formula & case & method & remark & result \\
\hline
Si(110) surface with each topmost Si atom bonded to one H atom & etch step (*Si)(*SiH)2SiBr + HF(g) → (*Si)(*SiH)SiBrF + *SiH2 (HF breaking the Si-Si chain bond), 1.25 nm² surface cell & r2SCAN+rVV10 & not checked against measurements & initial-state adsorption energy E$_{ad}$ (negative for binding) -0.24 eV; relative energy of the product (separated reactants = 0) 0.32 eV; energy of reaction from isolated reactants to product at the most favorable site sampled 0.25 eV \\
α-cristobalite SiO2(101) with 4.9 single silanols per nm² & reaction O-H* + Hf(OiPr)4 → O-Hf(OiPr)3* + iPrOH (first ligand exchange), 1.63 nm² cell & rev-vdW-DF2//r2SCAN+rVV10 & not checked against measurements & pre-reaction adsorption energy, negative when bound -1.43 eV; energy change on going from the separated reactants to the separated products -1.20 eV; reaction energy to the adsorbed product state, referenced to the separated reactants, before desorption -1.97 eV; desorption energy E$_{des}$ (gaseous product) 0.76 eV \\
adsorbate-free Ge(100) reconstructed p(2×2) with buckled dimers & reaction Hf(NMe2)4 → Hf(NMe2)3* + NMe2* (dissociative adsorption), 1.28 nm² surface cell & RPBE//r2SCAN+rVV10 & not checked against measurements & pre-reaction adsorption energy, negative when bound -0.02 eV; product energy referenced to the separated reactants 0.37 eV \\
Si$_{0.5}$Ge$_{0.5}$(100) 2×1 with a single Cl bonded to each dimer atom & etch step (*Ge)(*Si)SiCl2 + Cl(g) → (*Si)SiCl3 + *Ge• (Cl• breaking the Si-Ge back bond, from the Si side; once the site has reacted with 1 Cl2), 1.22 nm² surface cell & r2SCAN+rVV10 & not checked against measurements; includes the strain of a crowded layer; one random arrangement of the alloy; without the halogen atom's spin-orbit coupling & binding energy of the reactant on the surface before reaction (negative if bound) -0.36 eV \\
stepped 4H-SiC(0001) surface with bilayer steps, H-terminated except at the reaction site & reaction C2H4(g) → C2H4* (addition to dangling bonds; one C atom bonds to each site) at an atom of a step's edge and the lower terrace's nearest (bare C and bare Si), 2.62 nm² surface cell & r2SCAN+rVV10 & not checked against measurements & pre-reaction adsorption energy, negative when bound -0.24 eV; product energy referenced to the separated reactants -3.82 eV \\
Ru(0001), with a quarter layer of O in hcp hollows (2×2) & etch step HCl(g) → Cl (on 1 Ru) + H (on 1 O) (HCl splitting its H-Cl bond, starting over Ru and O), 1.01 nm² surface cell & rev-vdW-DF2//r2SCAN+rVV10 & not checked against measurements & binding energy of the reactant on the surface before reaction (negative if bound) -0.61 eV; energy of reaction, separated reactants to product -1.02 eV \\
beta-Si$_{3}$N$_{4}$ (0001) surface, 6.0 NH$_{2}$/nm² + 6.0 NH/nm² & reaction N-HfCl2(NH2)* + NH3 → N-HfCl(NH2)2* + HCl (co-reactant's ligand exchange; following N-H* + HfCl4 → N-HfCl3* + HCl and then N-HfCl3* + NH3 → N-HfCl2(NH2)* + HCl; the grafted Hf is bonded to one N and three NH2 of the surface), 1.50 nm² surface cell & rev-vdW-DF2//r2SCAN+rVV10 & not checked against measurements & pre-reaction adsorption energy, negative when bound -0.43 eV; energy change on going from the separated reactants to the separated products 1.26 eV; reaction energy to the adsorbed product state, referenced to the separated reactants, before desorption -0.42 eV; desorption energy E$_{des}$ (gaseous product) 1.68 eV \\